Computed values

At the r²SCAN level, cubic cobalt platinum carbide (Co12Pt4C) (space group No. 229) shows a max. atomic moment of 2.08 μ_B, a magnetic polarization J of 1.34 T, an absolute spin polarisation at the Fermi level of 66 % and a FM stabilisation energy against the most favourable competing order of 213.6 meV per magnetic atom. At the r²SCAN level, orthorhombic ZrMnBe intermetallic (space group No. 63) shows a max. atomic moment of 3.09 μ_B, a magnetic polarization J of 0.00 T, an absolute spin polarisation at the Fermi level of 0.0 % and a FM stabilisation energy against the most favourable competing order of -28 meV per magnetic atom. At the r²SCAN level, orthorhombic tungsten manganese boride (W3Mn3B4) (space group No. 38) shows a max. atomic moment of 2.48 μ_B, a magnetic polarization J of 0.00 T, an absolute spin polarisation at the Fermi level of 0.0 % and a FM stabilisation energy against the most favourable competing order of -13 meV per magnetic atom. At the r²SCAN level, tetragonal Nb3Mn8Zn2Al3 intermetallic (space group No. 139) shows a max. atomic moment of 3.37 μ_B, a magnetic polarization J of 1.10 T, an absolute spin polarisation at the Fermi level of 6 % and a FM stabilisation energy against the most favourable competing order of 104.8 meV per magnetic atom. According to r2SCAN+U, monoclinic sodium calcium chromium oxide (NaCaCr2O6) (space group No. 7) has a max. atomic moment of 2.35 μ_B, a magnetic polarization J of 0.00 T and a FM stabilisation energy against the most favourable competing order of -75 meV per magnetic atom. At the r²SCAN level, Cr4ZnSiB4 (space group Cmmm) shows a max. atomic moment of 0.51 μ_B, a magnetic polarization J of 0.27 T, an absolute spin polarisation at the Fermi level of 45 % and a FM stabilisation energy against the most favourable competing order of 4 meV per magnetic atom. At the r²SCAN level, monoclinic calcium nickel rhodium oxide (Ca2NiRhO6) (space group No. 14) (remark: the magnetic order is undecided) shows a max. atomic moment of 0.58 μ_B, a magnetic polarization J of 0.11 T, an absolute spin polarisation at the Fermi level of 100 % and a FM stabilisation energy against the most favourable competing order of -95 meV per magnetic atom. According to r2SCAN+rVV10, monoclinic silver gallium chloride (AgGaCl6) (space group No. 13) has a max. atomic moment of 0.58 μ_B, a magnetic polarization J of 0.00 T and a FM stabilisation energy against the most favourable competing order of -21 meV per magnetic atom. At the r²SCAN level, Fe6Al2C (space group Fm-3m) shows a max. atomic moment of 2.39 μ_B, a magnetic polarization J of 0.00 T, an absolute spin polarisation at the Fermi level of 0.0 % and a FM stabilisation energy against the most favourable competing order of -5 meV per magnetic atom. At the r²SCAN level, NaFe2As2 (space group I4/mmm) shows a max. atomic moment of 2.88 μ_B, a magnetic polarization J of 0.00 T, an absolute spin polarisation at the Fermi level of 0.0 % and a FM stabilisation energy against the most favourable competing order of -202 meV per magnetic atom. At the r²SCAN level, monoclinic Rb2MnSb4O12 (space group No. 12) (remark: the magnetic order is undecided) shows a max. atomic moment of 4.19 μ_B, a magnetic polarization J of 0.00 T and a FM stabilisation energy against the most favourable competing order of 0.0 meV per magnetic atom. According to r2SCAN+rVV10, rhombohedral copper gallium oxide (CuGaO3) (space group No. 148) has a max. atomic moment of 1.02 μ_B, a magnetic polarization J of 0.00 T and a FM stabilisation energy against the most favourable competing order of -9 meV per magnetic atom. At the r2SCAN+rVV10 level, tetragonal RbVOF3 (space group No. 99) shows a max. atomic moment of 0.72 μ_B, a magnetic polarization J of 0.00 T and a FM stabilisation energy against the most favourable competing order of -29 meV per magnetic atom. According to r²SCAN, tetragonal lithium manganese silicide (LiMnSi) (space group No. 129) (remark: the magnetic order is undecided) has a max. atomic moment of 2.51 μ_B, a magnetic polarization J of 0.00 T, an absolute spin polarisation at the Fermi level of 0.0 % and a FM stabilisation energy against the most favourable competing order of -3 meV per magnetic atom. According to r2SCAN+rVV10, AcCoBr (space group P-3m1) (remark: the magnetic order is undecided) has a max. atomic moment of 1.73 μ_B, a magnetic polarization J of 0.16 T, an absolute spin polarisation at the Fermi level of 39 % and a FM stabilisation energy against the most favourable competing order of 0.0 meV per magnetic atom. According to r²SCAN, trigonal EuYbPCl (space group No. 164) (remark: the magnetic order is undecided) has a max. atomic moment of 6.79 μ_B, a magnetic polarization J of 0.79 T, an absolute spin polarisation at the Fermi level of 76 % and a FM stabilisation energy against the most favourable competing order of 0.0 meV per magnetic atom.